Relaxed structures from a DFT study of the reaction WOF4* + Si* → WOF3* + SiF* on Si-terminated tetragonal WSi2(112) precovered with 12.9 O per nm²

They can include metastable forms and reference structures, such as a clean host or a free molecule. Learned potentials proposed many of the starting structures, and made any amorphous part.

A slab (O16Si60W24), relaxed in rev-vdW-DF2 with the first 48 atoms held:
100
Lattice="12.8777 0 0 -3.2607 9.6582 0 0 0 27.5" pbc="T T F"
Si 3.079 3.092 6
Si 9.518 3.092 6
Si -0.154 6.311 6
Si 6.285 6.311 6
Si 3.051 9.531 6
Si 9.49 9.531 6
Si 5.51 2.3 6.67
Si 11.949 2.3 6.67
Si 2.276 5.519 6.67
Si 8.715 5.519 6.67
Si -0.957 8.739 6.67
Si 5.482 8.739 6.67
W 1.479 1.485 7.322
W 7.918 1.485 7.322
W 4.685 4.705 7.322
W 11.124 4.705 7.322
W 1.451 7.924 7.322
W 7.89 7.924 7.322
Si 3.887 0.671 7.973
Si 10.326 0.671 7.973
Si 0.654 3.89 7.973
Si 7.093 3.89 7.973
Si 3.86 7.109 7.973
Si 10.299 7.109 7.973
Si 3.085 3.098 8.643
Si 9.524 3.098 8.643
Si -0.148 6.317 8.643
Si 6.29 6.317 8.643
Si 3.057 9.537 8.643
Si 9.496 9.537 8.643
W 5.493 2.283 9.294
W 11.932 2.283 9.294
W 2.26 5.503 9.294
W 8.699 5.503 9.294
W -0.973 8.722 9.294
W 5.465 8.722 9.294
Si 1.462 1.468 9.946
Si 7.901 1.468 9.946
Si 4.668 4.688 9.946
Si 11.107 4.688 9.946
Si 1.435 7.907 9.946
Si 7.874 7.907 9.946
Si 3.893 0.676 10.616
Si 10.332 0.676 10.616
Si 0.66 3.896 10.616
Si 7.099 3.896 10.616
Si 3.866 7.115 10.616
Si 10.304 7.115 10.616
W 3.102 3.097 11.224
W 9.526 3.078 11.175
W 9.469 9.546 11.198
W -0.173 6.285 11.339
W 6.271 6.342 11.389
W 3.064 9.53 11.37
Si 11.952 2.301 11.923
Si -1.067 8.826 11.932
Si 8.743 5.431 12.009
Si 2.27 5.467 11.952
Si 5.499 8.752 11.954
Si 5.533 2.231 12.059
Si 8.018 1.514 12.489
Si 1.502 1.55 12.536
Si 4.857 4.514 12.491
Si 1.408 7.939 12.631
Si 7.999 8.07 12.639
Si 11.079 4.621 12.747
W 10.304 7.152 13.117
W 3.801 0.769 13.211
W 10.368 0.783 13.214
W 0.703 3.833 13.159
W 7.21 3.76 13.174
W 3.781 7.037 13.261
Si 6.255 6.211 13.911
Si -0.312 6.564 13.869
O 4.782 5.243 14.113
Si 3.221 9.264 14.07
O 9.887 2.328 14.514
Si -0.8 8.751 14.482
O 2.435 3.884 14.61
Si 2.266 5.558 14.569
Si 5.851 9.082 14.733
O 0.558 5.45 14.82
O 7.463 5.511 14.811
O 5.264 0.395 14.936
O 12.253 0.571 14.927
Si 5.22 2.097 14.906
O 6.608 2.92 14.907
O 5.577 7.433 14.859
Si 10.638 3.659 15.031
Si 0.045 2.154 15.112
Si 2.8 2.293 15.122
Si 9.054 6.153 15.053
Si 9.662 8.644 15.106
O 7.666 0.027 15.2
O 9.748 4.816 15.791
O -1.739 8.945 15.856
O 1.436 1.996 16.003
O -1.016 3.095 15.99
O 8.794 7.529 16.025
O 4.149 2.526 16.092
